First-principles data

With PBEsol, we obtain for randomly distributed Si_Al substitutional defects in Al3Sc (scandium trialuminide) (Pm-3m) (12.0 per 100 lattice sites, or 16% of the Al sites) a D_calc of 3.17 g/cc and a volumetric strain with respect to the ideal crystal with an equal number of sites (error bar of at least 0.5 percentage points) of -2.3 %.
With rev-vdW-DF2, we obtain for solid Dy2(C7H11O4)6 (C7H11O4 has SMILES CCOC(=O)C=C([O-])OCC) (molecular crystal, space group P-1, 2 formula units per primitive cell) a D_calc of 1.633 g/cc.
With r2SCAN+rVV10, we obtain for amorphous-phase ZrSiO4 (remark: a learned potential made the glass) a mass per unit volume of 3.84 g/cc.
Calculations on wurtzite-structure ZnS with 4.17% of its cation sites occupied by Mg (stress-free, one quasi-random Zn46Mg2S48 cell) with r2SCAN+rVV10 yield a density (ρ) of 4.077 g/cc, an effective polar phonon wavenumber perpendicular to c of 284 cm⁻¹ and an effective polar phonon frequency parallel to c of 280 cm⁻¹.
Calculations on randomly distributed Cu_Co substitutional defects in CoSi2 (cobalt disilicide) (Fm-3m) (5.8 per 100 lattice sites, or 17% of the Co sites) with PBEsol yield a D_calc of 5.05 g/cc and a volumetric strain with respect to the ideal crystal with an equal number of sites (error bar of at least 0.5 percentage points) of 1.5 %.
Calculations on yttrium and vanadium co-doped ZrO2, monoclinic P21/c polymorph, 6.25% and 6.25% of cation sites respectively (stress-free, one quasi-random Zr28Y2V2O64 cell) with r2SCAN+rVV10 yield a density (ρ) of 5.677 g/cc and an effective polar optical phonon frequency of 334 cm⁻¹.
With PBEsol, we obtain for randomly distributed Cu_Si substitutional defects in NiSi2 (nickel disilicide) (Fm-3m) (5.8 per 100 lattice sites, or 9% of the Si sites) a D_calc of 5.20 g/cc and a volumetric strain with respect to the ideal crystal with an equal number of sites (error bar of at least 0.5 percentage points) of -1.4 %.
With r2SCAN+rVV10, we obtain for La,Ti-codoped t-Hf0.5Zr0.5O2 (P42/nmc) with 12.5% La and 6.25% Ti on the cation sublattice and 3.12% of O sites vacant for charge compensation (stress-free, one quasi-random Hf13Zr13La4Ti2O62 cell) (remark: the tetragonal cell is distorted, and is tetragonal only on average) a density (ρ) of 7.763 g/cc and an effective polar optical phonon frequency of 268 cm⁻¹.
With rev-vdW-DF2, we obtain for solid C18H45B3N6 (SMILES CC(C)N(B1NB(N(C(C)C)C(C)C)NB(N(C(C)C)C(C)C)N1)C(C)C) (molecular crystal, space group Cc, 2 formula units per primitive cell) a D_calc of 1.032 g/cc, a unique-axis length of 11.391 Å and a wavenumber of the lowest-lying optical phonon at the Brillouin zone center of 20 cm⁻¹.
With r2SCAN+rVV10, we obtain for monoclinic (P21/c) HfO2 with La on 6.25% of the cation sites and compensating vacancies on 1.56% of the O sites, with the dopants filling adjacent cation planes in turn, normal to the polar phase's c axis (stress-free, Hf30La2O63 cell) a density (ρ) of 9.881 g/cc and an effective polar optical phonon frequency of 334 cm⁻¹.
With PBEsol, we obtain for site-exchange disorder in RuAl (ruthenium aluminide) (Pm-3m) (long-range order parameter 0.00, where 1 is ordered and 0 random, begun with parallel moments) (remark: a cell changed shape, which a film might not allow; it may no longer have this structure; relaxed without spin) a D_calc of 7.67 g/cc and a volumetric strain with respect to the ideal crystal with an equal number of sites (error bar of at least 0.5 percentage points) of 5.1 %.
Calculations on solid Hg(S2CNMe2)2 (molecular crystal, space group C2/c, 2 formula units per primitive cell) with rev-vdW-DF2 yield a D_calc of 2.517 g/cc and a unique-axis length of 7.447 Å.
Calculations on P21/c HfO2 with 6.25% of the cations replaced by Ag, charge-balanced by O vacancies at 4.69% site concentration (stress-free, one quasi-random Hf30Ag2O61 cell) with r2SCAN+rVV10 yield a density (ρ) of 9.872 g/cc and an effective polar optical phonon frequency of 343 cm⁻¹.
With rev-vdW-DF2, we obtain for solid Co(C9H18N)4 (C9H18N has SMILES CC(C)(C)C(=[N-])C(C)(C)C) (molecular crystal, space group P-1, 2 formula units per primitive cell) a D_calc of 1.094 g/cc.
Calculations on yttrium and tungsten co-doped Hf0.5Zr0.5O2, monoclinic P21/c polymorph, 6.25% and 3.12% of cation sites respectively (stress-free, one quasi-random Zr15Hf14Y2WO64 cell) with r2SCAN+rVV10 yield a density (ρ) of 7.818 g/cc and an effective polar optical phonon frequency of 340 cm⁻¹.
With PBEsol, we obtain for randomly distributed Ti_Al substitutional defects in CuAl2 (copper dialuminide) (I4/mcm) (2.9 per 100 lattice sites, or 4% of the Al sites) a D_calc of 4.57 g/cc and a volumetric strain with respect to the ideal crystal with an equal number of sites (error bar of at least 0.5 percentage points) of -0.3 %.
Calculations on randomly distributed Ti_Al substitutional defects in Al3Ti (titanium trialuminide) (I4/mmm) (D022 structure, 6.2 per 100 lattice sites, or 8% of the Al sites, begun with parallel moments) with PBEsol (remark: relaxed without spin) yield a D_calc of 3.54 g/cc and a volumetric strain with respect to the ideal crystal with an equal number of sites (error bar of at least 0.5 percentage points) of 1.0 %.
With r2SCAN+rVV10, we obtain for the polar Pca2₁ phase of Hf0.75Zr0.25O2 with 6.25 cat.% Gd and compensating vacancies on 1.56% of O sites (stress-free, one quasi-random Hf23Zr7Gd2O63 cell) a density (ρ) of 9.331 g/cc and an effective polar optical phonon frequency of 303 cm⁻¹.
With r2SCAN+rVV10, we obtain for P21/c ZrO2 with 12.5% of the cations replaced by Tb, charge-balanced by O vacancies at 3.12% site concentration (stress-free, one quasi-random Zr28Tb4O62 cell) a density (ρ) of 6.062 g/cc and an effective polar optical phonon frequency of 335 cm⁻¹.
Calculations on tetragonal (P42/nmc) HfO2 with La on 6.25% of the cation sites and H on 3.12% of the anion sites (stress-free, one quasi-random Hf30La2O62H2 cell) with r2SCAN+rVV10 (remark: the tetragonal cell is distorted, and is tetragonal only on average) yield a density (ρ) of 10.225 g/cc and an effective polar optical phonon frequency of 211 cm⁻¹.
Calculations on solid Bi(C10H21O)3 (C10H21O has SMILES CC(C)C([O-])(C(C)C)C(C)C) (molecular crystal, space group P21/c, 4 formula units per primitive cell) with rev-vdW-DF2 yield a D_calc of 1.455 g/cc and a unique-axis length of 11.217 Å.
Calculations on solid Cr(C11H11)2 (C11H11 has SMILES Cc1ccc(C)[c-]2cccc12) (molecular crystal, space group Cc, 4 formula units per primitive cell) with rev-vdW-DF2 yield a D_calc of 1.366 g/cc and a unique-axis length of 18.150 Å.
With rev-vdW-DF2, we obtain for solid Ti(C12H28N2Si2)2 (C12H28N2Si2 has SMILES C[Si](C)(C)[N-]C1CCCCC1[N-][Si](C)(C)C) (molecular crystal, space group P31, 3 formula units per primitive cell, hypothetical packing copied from the Zr analogue) a D_calc of 1.118 g/cc, a lattice constant a of 10.241 Å and a lattice constant c of 27.514 Å.
With PBEsol, we obtain for randomly placed Ge atoms on Rh sites in Rh (Fm-3m) (12.0 per 100 lattice sites) a D_calc of 12.2 g/cc and a volumetric strain with respect to the ideal crystal with an equal number of sites (error bar of at least 0.5 percentage points) of 0.8 %.
With PBEsol, we obtain for randomly distributed Cl_Ni substitutional defects in NiAl (nickel monoaluminide) (Pm-3m) (2.8 per 100 lattice sites, or 6% of the Ni sites) a D_calc of 5.82 g/cc and a volumetric strain with respect to the ideal crystal with an equal number of sites (error bar of at least 0.5 percentage points) of 3.0 %.
Calculations on the amorphous phase of Ru54Al36N10 (melt-quenched) with PBEsol (remark: a learned potential made the glass) yield a mass density (ρm) of 8.20 g/cc.
Calculations on solid Cr(C11H14)(CO)3 (C11H14 has SMILES CC1Cc2ccccc2C1C) (molecular crystal, space group P212121, 4 formula units per primitive cell) with rev-vdW-DF2 yield a D_calc of 1.465 g/cc, a min(a, b, c) of 7.372 Å, a middle lattice constant of 9.849 Å, a max(a, b, c) of 17.629 Å and a wavenumber of the lowest-lying optical phonon at the Brillouin zone center of 22 cm⁻¹.
With rev-vdW-DF2, we obtain for solid Zr(C5H9N2)4 (C5H9N2 has SMILES CC(=N)C=C(C)[NH-]) (molecular crystal, space group P21/c, 8 formula units per primitive cell) a D_calc of 1.394 g/cc and a unique-axis length of 8.210 Å.
With rev-vdW-DF2, we obtain for solid Ta(C5H15N2Si)2Cl3 (C5H15N2Si has SMILES CN(C)[N-][Si](C)(C)C) (molecular crystal, space group P21/c, 8 formula units per primitive cell) a D_calc of 1.781 g/cc and a unique-axis length of 10.299 Å.
Calculations on randomly placed Ni atoms on Ti sites in TiSi2 (Fddd) (11.9 per 100 lattice sites, or 36% of the Ti sites) with PBEsol yield a D_calc of 4.51 g/cc and a volumetric strain with respect to the ideal crystal with an equal number of sites (error bar of at least 0.5 percentage points) of -3.9 %.